Compound; Case; Functional; Remark; Result
low-density amorphous InGaZnO4 (5.53 g/cm³); O atom (bonded to 2 In, 1 Ga and 1 Zn at 1.91 to 2.55 Å), defect-free quenched configuration #1; r²SCAN; "such values missed their lab check; a learned potential made the glass"; "nuclear quadrupole coupling constant C_Q of ¹⁷O 2.92 MHz; asymmetry ηQ of the quadrupole coupling tensor 0.49"
amorphous In-Ga-Zn oxide (In:Ga:Zn = 1:3:2); "O atom (bonded to 2 Ga and 1 Zn; 3.11 Å from the defect) at interstitial H (charge -1; as H on metal; nearest metals In at 1.8 Å, Zn at 2.0 Å, In at 2.8 Å, Ga at 2.9 Å and Zn at 3.2 Å)"; HSE06 on r²SCAN geometries; "such values missed their lab check; a learned potential made the glass; usually not the lowest form at this charge"; nuclear quadrupole coupling constant C_Q of ¹⁷O 4.46 MHz
In-Ga-Zn oxide (amorphous, 4:2:3 metal atomic ratio); "O atom (bonded to 2 In and 1 Zn; 3.08 Å from the defect) at interstitial H (charge -1; as H on metal; nearest metals In at 1.8 Å, In at 2.0 Å, Ga at 2.8 Å, Zn at 3.3 Å and Zn at 3.4 Å)"; r²SCAN; "such values missed their lab check; a learned potential made the glass; usually not the lowest form at this charge; includes a lasting rearrangement of the glass"; "nuclear quadrupole coupling constant C_Q of ¹⁷O 4.68 MHz; asymmetry ηQ of the quadrupole coupling tensor 0.20"
Ga2O3 in the amorphous phase; "O atom (neighbours Ga at 1.87 Å (which has 4 O), Ga at 1.88 Å (4 O), Ga at 1.92 Å (4 O); 3.11 Å from the defect) at an O vacancy holding one H (charge +1; as H on metal; the missing O was bonded to 3 Ga; nearest metals Ga at 1.9 Å, Ga at 2.2 Å, Ga at 2.3 Å, Ga at 3.3 Å and Ga at 3.7 Å)"; LAK on r²SCAN geometries; "such values missed their lab check; a learned potential made the glass"; "nuclear quadrupole coupling constant C_Q of ¹⁷O 4.82 MHz; asymmetry ηQ of the quadrupole coupling tensor 0.53"